Simulation summary

a-SiO2 (4.1 OH/nm²), band of the O-H stretch of hydrogen-bonded OH bonded to Hf and Si (one mode per cell) at the reacting site before the step O-H* + O-HfBr3* → (O)2HfBr2* + HBr (earlier: HfBr4 binds at O-H and loses Br as HBr), slab model with a cell area of 1.5 nm²
functional: r2SCAN+rVV10
remark: such values missed their lab check in r2SCAN+rVV10; one small patch, and a learned potential made the glass
harm. freq.: 3463 1/cm
harmonic wavenumber with deuterium substituted for hydrogen: 2521 1/cm

CuCl(110), ligand transfer Cl* + Al(CH3)3 → CH3* + AlCl(CH3)2, which hands CH3 to a top Cu atom (originally bonded to 3 Cl), in-plane supercell area: 1.60 nm2
functional: ωB97M-V//r2SCAN+rVV10
remark: not checked against measurements; the product has a lower form; the whole slab distorted, so it may not be the real surface
ΔE (most strongly bound state found → separated products): 1.75 eV

gas-phase ligand-exchange reaction RhH2Cl + BH3 → RhH3 + BH2Cl
functional: PBE0-D3(BJ)//ωB97X-D3(BJ)
remark: not checked against measurements
enthalpy of reaction at 298 K: -67.2 kJ mol⁻¹

Al in Fm-3m, No. 225, vacancy-mediated migration of iridium, substitutional on the Al site, paired with V_Al
functional: r2SCAN meta-GGA
m_Ir at the TS: 0 Bohr magnetons
relaxation volume at the saddle point: -2.6 Å3
minimum Ir-Al distance at the transition state: 2.41 Å

Si(100)-(2×1), with one H on each dimer atom, etch step (*Si)2(*SiH)Si• + COF2(g) → (*Si)2(*SiH)SiF + COF(g) (the dangling bond taking F from COF2), 1.18 nm² cell
functional: HSE06-D3(BJ)//r2SCAN+rVV10 with a ωB97M-V cluster correction
remark: not checked against measurements
adsorption energy E_ads before reaction (negative = exothermic): -0.20 eV
E_rxn (non-interacting products minus non-interacting reactants): -0.53 eV
reaction energy before product desorption (relative to isolated reactants): -0.74 eV
energy required to desorb the volatile reaction product: 0.21 eV

reaction HCOOH* → CHOH* + O* on Ru(0001) precovered with 1.3 COD per nm², 1.59 nm² cell, cod: 1,5-cyclooctadiene
functional: harmonic transition-state theory on rev-vdW-DF2
remark: this method missed its lab check on clean surfaces' barriers
log10 of the forward rate constant in s⁻¹ at 200 °C: 5.9
log10 of the forward rate constant in s⁻¹ at 300 °C: 7.0
log10 of the forward rate constant in s⁻¹ at 400 °C: 7.7

V_O–N pair near the amorphous SiO2/β-Ga2O3(-201) heterointerface, β-Ga2O3, 1.0 Å from interface 1
functional: HSE06 hybrid DFT
remark: one site in one model; the passivant doesn't stay bonded at the defect; includes a wider rearrangement of the stack; this method missed its lab check
(+5/+4) charge-state transition level above the valence-band edge of β-Ga2O3: 1.20 eV
(+4/-1) charge-state transition level above the valence-band edge of β-Ga2O3: 1.88 eV

ordered Hf0.5Zr0.5O2 in Pc, No. 7, tungsten on the hafnium site next to an oxygen vacancy defect, polar orthorhombic phase, Hf and Zr in alternate (001) planes, charge -1, spin 1/2, on the O site with 1 Hf and 2 Zr at a mean 2.11 Å, about C1 symmetry, nucleus: Zr with 7 O at 2.03 to 2.32 Å, 3.44 Å from the atom with the most spin
functional: r2SCAN on HSE06 geometries
remark: this charge is never the stable one; the ground state is unsure
Voronoi spin population of the atom: 0.009 electrons

Si(OH)3-OSi(CH3)3 (cluster model of a silylated oxide or low-k film) undergoing Si-O bond cleavage in water by HF with H3O⁺, 1 M pre-complexed etchant, +3 explicit H2O, associative route
functional: B3LYP-D4/C-PCM
remark: this method missed its lab check
free energy rise between the two structures that determine the ωB97M-V barrier (25 °C): 70.7 kJ mol⁻¹

MgO in Fm-3m, N on O's site next to Na on Mg's site, in its lowest form at each charge
functional: DD-r2SCAN
remark: not checked against measurements
relaxation volume ΔV_rel of the -1 charge state, Fermi energy at the valence band edge: 8.3 Å3
defect relaxation volume in charge state -1 at EF = E_CBM: -2.0 Å3

α-WB in I41/amd
functional: r2SCAN + Boltzmann transport
remark: this method missed its lab check
ρa(295 K), phonon-limited: 13.3 μΩ-cm
c-axis phonon-limited resistivity at 295 K: 18.3 μΩ-cm
directionally averaged electron-phonon resistivity at 295 K: 14.6 μΩ-cm

non-crystalline In–Ga–Zn oxide with [In]:[Ga]:[Zn] = 1:4:1, hydroxyl's O at interstitial H (charge -1; with two electrons trapped on metals)
functional: r2SCAN meta-GGA
remark: such values missed their lab check; a learned potential made the glass; some sites may ionize in a larger cell; some sites aren't minima in HSE06; most sites include a lasting rearrangement of the glass; most sites are probably less stable than at charge +1
average absolute ¹⁷O quadrupole coupling constant C_Q for the 4 sites where O is bonded to 1 In and 2 Ga: 5.38 MHz
average absolute quadrupolar coupling constant C_Q of O-17, 4 sites bonded to 1 In, 1 Ga and 1 Zn: 5.69 MHz

NH3 on Ir(211) with 12.8 preadsorbed F atoms per nm², periodic surface cell of 1.09 square nanometres
functional: r2SCAN+rVV10//rev-vdW-DF2
remark: the same calculation in rev-vdW-DF2 missed its lab check on clean surfaces; the layer rearranges into a higher form than its reference, and a lower one may exist
ΔE_ads (negative for stable adsorption): -2.21 eV
ΔΔE_ads vs. clean surface (positive = weaker binding): -0.58 eV

hexagonal GaN, calcium on the gallium site next to a nitrogen vacancy defect, most stable geometry for each charge state
functional: DD-r2SCAN
remark: not checked against measurements
algebraically smallest eigenvalue of Pij, the elastic dipole tensor, in the +1 charge state with EF at the valence-band edge (positive if the crystal expands): 10.3 eV
middle eigenvalue of the elastic dipole tensor, charge state +1, EF at the valence band maximum (positive for lattice expansion): 15.2 eV
maximum principal elastic dipole, charge +1, EF − E_VBM = 0 (positive for expansion): 17.4 eV

clean α-Al2O3(0001), surface Al atom (bonded to 5 O; 0.7 Å below the adsorbate-free surface's top heavy atom) beside reacted SiCl2 (split into Si (on O) and 2 × Cl (on Al)), surface coverage 0.73 nm⁻²
functional: r2SCAN on r2SCAN+rVV10 geometries
remark: other products may be lower
ground-state Bader charge of Al: 2.48 e
Bader atomic charge q(Al) in the core-hole final state, hole charge counted: 2.92 e

single Mn atom adsorbed on the Ag(111) surface at a biaxial tensile strain of 1.5%
functional: RPBE
remark: not checked against measurements
Ea for hopping along the fast-diffusion direction: 0.041 eV

Si-site S at the commensurate tetragonal WSi2(110)/TiN(111) heterointerface, N-terminated on the TiN side, solute occupying the most compressed Si site, one per 0.71 nm², surface cells matched 4:9, rotated by 0.2°, TiN strained 1.2% and 0.4%
functional: r2SCAN meta-GGA
remark: not checked against measurements; an idealized interface, with no sites tried inside the TiN; the solute relaxes over 1 Å off that site
solute binding energy relative to a substitutional site in bulk WSi2, negative if bound: -0.13 eV

H absorbed interstitially just under the (100) surface of Rh, 6 H adatoms per cell (10.4 nm⁻²), the most weakly bound one moved to its preferred subsurface site no deeper than 2.15 Å while the rest remain adsorbed
functional: rev-vdW-DF2
maximum displacement d_max of any host atom in response to all H in the supercell: 0.13 Å
host deformation energy E_def (per cell, all H atoms combined): 0.20 eV

(2×1)-reconstructed Ge(100) surface with each dimer atom capped by a single H, band of the antisymmetric N-C stretch of CH3 bonded to N (one mode per cell) at the reacting site after the step Ge-H* + SiMe3(NMe2) → Ge-NMe2* + SiHMe3, slab model with a cell area of 1.3 nm²
functional: DFT (PBEsol)
remark: not checked against measurements; the product may have lower forms; rough, from few k-points
IIR per cell (in-plane, x + y): 190 km/mol

zincite (ZnO), copper on the zinc site, charge state +1, 2 unpaired electrons
functional: r2SCAN meta-GGA
Cu–O distance to the 3 nearest O neighbors: 1.93 Å
d(Cu–O) for the 4th nearest O atom: 1.94 Å

a-Si3N4 with 4.3 NH2/nm² and 4.3 NH/nm², etch step (*N)3Si(NH2) + HF(g) → (*N)3SiF + NH3(g) (HF replacing NH2, with a neighbouring group of the surface as the proton's relay), reaction site: Si, initial bonds to N: 1.72, 1.75, 1.77 and 1.77 Å, bond broken: 1.72 Å, cell area: 1.16 nm²
functional: HSE06-D3(BJ)//r2SCAN+rVV10
remark: not checked against measurements; one patch of a glass that a learned potential made; one site of one small amorphous model; the surface is metastable, as it has a lower form
adsorption energy E_ads before reaction (negative = exothermic): -0.94 eV

2H-AlN, gallium on the aluminum site next to magnesium on the aluminum site, charge -1, atom: N with 2 Al at 1.83 Å, 1 Ga at 1.91 Å and 1 Mg at 2.01 Å, 1.9 Å from the defect
functional: r2SCAN ΔSCF
remark: such values missed their lab check
N 1s core-level binding energy shift from the defect-free crystal: -1.09 eV
initial-state contribution to the N 1s core-level shift relative to the perfect crystal: -0.96 eV
final-state contribution to the N 1s core-level shift relative to the perfect crystal: -0.13 eV

amorphous oxide of In and Zn in the atomic ratio 1:5, O atom (neighbours Zn at 1.92 Å (which has 4 O), Zn at 1.95 Å (3 O), Zn at 2.04 Å (4 O), Zn at 2.08 Å (4 O); 3.32 Å from the defect) at an O vacancy (charge 0; the missing O was bonded to 1 In and 3 Zn; nearest metals Zn at 1.7 Å, In at 1.8 Å, Zn at 2.1 Å, Zn at 2.2 Å and Zn at 3.2 Å)
functional: HSE06 on r2SCAN geometries
remark: such values missed their lab check; a learned potential made the glass; includes a lasting rearrangement of the glass
C_Q (e²qQ/h) of ¹⁷O: 3.76 MHz
asymmetry parameter η of the electric field gradient tensor: 0.09

dissociation of adsorbed Al(C2H5)3Cl into adsorbed Al(C2H5)2Cl and C2H5 on Al/Cu-terminated η2-CuAl(001) (axis setting b < c < a)
functional: r2SCAN+rVV10//rev-vdW-DF2
remark: this method puts whole depositions too far uphill
ΔE_rxn (species adsorbed separately): -0.76 eV